Calculated properties

Calculations on Ga4Se (I4/m) with r²SCAN+rVV10 yield a net magnetization of 0.0 Bohr magnetons per atom. Calculations on Ba2RhCu (P63/mmc) with rev-vdW-DF2 yield a net magnetization of 0.0 Bohr magnetons per atom. With r²SCAN, we obtain for In4PbBi3 (I4/mcm) an enthalpy of formation of 0.0 eV per atom. With r²SCAN, we obtain for L21 Rh2MnAl a calculated VBM–CBM gap of 0.0 eV. Calculations on spinel MgSc2Se4 (Fd-3m) with r²SCAN yield an enthalpy of formation of -1.8 eV per atom. Calculations on BeIn2O4 (Pnma) with r²SCAN yield an enthalpy of formation of -2.1 eV per atom. Calculations on ZnAlPS (R3m) with r²SCAN yield a crystallographic density D_x of 3.22 g/cc, an energy relative to competing phases of -10 meV atom⁻¹ and a crystal binding energy relative to isolated atoms of 3.72 eV per atom. With G0W0@PBEsol, we obtain for FeCoSi (Pnma) a G0W0/PBEsol hot-electron lifetime at 2 eV of 2.7 fs, an inelastic mean free path λ for electrons at 2 eV from one-shot GW with a PBEsol starting point of 1.2 nm, an inelastic mean free path λ for electrons at 5 eV from one-shot GW with a PBEsol starting point of 0.9 nm, a hole lifetime at 2 eV (G0W0 on PBEsol) of 2.3 fs, an inelastic mean free path λ_h for holes at 2 eV from one-shot GW with a PBEsol starting point of 0.3 nm and a majority/minority spin ratio of the hot-electron mean free path at 2 eV from one-shot GW on top of PBEsol of 4.5. Calculations on Ba3ThSe7 (Imm2) with r²SCAN+rVV10 yield a net magnetization of 0.0 Bohr magnetons per atom. Calculations on ZrBi2 (Pnnm) with r²SCAN+rVV10 yield an enthalpy of formation of -0.4 eV per atom. Calculations on LaCo2Ga9 (P6/mmm) with GGA-PBEsol yield an average volume per atom of 17 Å3/atom. With r²SCAN, we obtain for Sc2SiO5 (C2/c) a crystallographic density D_x of 3.41 g/cc, an energy relative to competing phases of -1 meV atom⁻¹ and a crystal binding energy relative to isolated atoms of 6.94 eV per atom. In experiments on Sc2SiO5 (monoclinic C2/c), the density is 3.52 g/cm³ (single crystal). With r²SCAN, from the optical spectrum, we obtain for Pd2SbTe (P-6m2) a free-carrier plasma frequency ω_p of 5.53 eV. Calculations on AgSnF6 (P-1) with r²SCAN yield a G-modulus of 14 GPa and an elastic modulus of 35 GPa. With GGA-PBEsol, we obtain for Y4AsTe3 (Cmmm) a crystallographic density D_x of 6.22 g/cc, an energy relative to competing phases of 21 meV atom⁻¹ and a DOS at the Fermi level of 0.42 per eV per atom. Calculations on ZnBeO2 (I-42d) with DD-r²SCANH with spin-orbit coupling yield a calculated VBM–CBM gap of 6.0 eV. Calculations on In5Bi3 (I4/mcm) with r²SCAN yield a color coordinate difference a* − b* of -1.7. With r²SCAN, we obtain for BaLa8Co4 (I4/m) a crystallographic density D_x of 5.94 g/cc, an energy relative to competing phases of 86 meV atom⁻¹, a crystal binding energy relative to isolated atoms of 4.00 eV per atom and a DOS at the Fermi level of 0.75 per eV per atom. Calculations on Sc3P2Te (P63/mmc) with r²SCAN yield a net magnetization of 0.0 Bohr magnetons per atom. Calculations on CaCuSi2 (P21/m) with r²SCAN yield an average volume per atom of 18 Å3/atom. Calculations on Y4TaN5 (I4) with r²SCAN yield a G-modulus of 130 GPa and an elastic modulus of 309 GPa. Calculations on BiSbTe3 (Pnma) with HSE06+D3 yield an enthalpy of formation of -0.2 eV per atom. With r²SCAN, we obtain for Nb4Co2N (Fd-3m) a bulk modulus B_0 of 231 GPa. Calculations on ZnZrCl6 (P-31c) with HSE06 yield a calculated minimum direct energy gap of 4.64 eV.